Simulation summary

isolated neutral Cu–Re diatomic system, lowest electronic state found, spin-unrestricted by scalar-relativistic r2SCAN -> net number of unpaired electrons at 0.35 Å 0.00, net number of unpaired electrons at 0.4 Å 0.00, net number of unpaired electrons at 0.45 Å 0.00, net number of unpaired electrons at 0.5 Å 0.00, net number of unpaired electrons at 0.7 Å 2, net number of unpaired electrons at 0.8 Å 2
ligand-exchange pathway from SnCl4 + Al(C2H5)3 to Sn(C2H5)Cl3 + Al(C2H5)2Cl in the gas phase by CCSD(T)//ωB97X-D3(BJ) (remark: not checked against measurements) -> ΔH of reaction at 298 K -122.2 kJ/mol
monoclinic (P21/c) HfO2, clamped to the polar phase's (011) plane at -1% biaxial strain, in its own lowest orientation by HSE06 on r2SCAN+rVV10 geometries (remark: not checked against measurements) -> calculated band gap 5.97 eV
layered hexagonal (held flat) GaN with Zn on 33.3% of the cation sites and Nb on 16.7% of the cation sites, stress-free, one quasi-random Ga24Zn16Nb8N48 cell by HSE06 on r2SCAN+rVV10 geometries (remark: not checked against measurements) -> energy difference from the wurtzite phase, E − E_wurtzite 215.2 meV per formula unit